Calculated properties

With DFT (r2SCAN), we obtain for the (11-20) surface of RbCdIrCl6 (space group P312) (9.8 Å film) a surface energy of 0.39 J/m². With DFT-LDA, we obtain for the (110) facet of monoclinic Ba3Ga4Si2 (barium gallium silicide) (space group C2/m) (16.2 Å thick) (remark: doubtful: it includes the strain energy of another functional's geometry) a surface energy of 0.93 J/m². With DFT (PBEsol), we obtain for the (100) facet of tetragonal SrRhNiGa2 intermetallic (space group I-4m2) (4.1 Å thick) a surface energy of 1.23 J/m². With r2SCAN+SOC, we obtain for the (010) facet of monoclinic Sn5BiSe6 (tin bismuth selenide) (space group C2/m) (12.4 Å thick) (remark: doubtful: it includes the strain energy of another functional's geometry) a surface energy of 0.22 J/m². With PET-OMat-S (machine-learned potential), we obtain for the (110) facet of orthorhombic Nb2W2Mo intermetallic (space group Fmm2) (5.2 Å thick) a surface energy of 2.79 J/m². With hybrid DFT (HSE06), we obtain for the (110) facet of cubic ZrAu2Ga intermetallic (space group Fm-3m) (9.3 Å thick) (remark: doubtful: it includes the strain energy of another functional's geometry) a surface energy of 1.18 J/m². With PET-MAD-S 1.6 (machine-learned potential), we obtain for the (11-20) facet of trigonal Au3In4Bi3 intermetallic (space group P3m1) (4.4 Å thick) a surface energy of 0.41 J/m². With PET-MAD-S 1.6 (machine-learned potential), we obtain for the (11-20) facet of hexagonal lead monosulfide (space group P63/mmc) (8.1 Å thick) a surface energy of 0.34 J/m².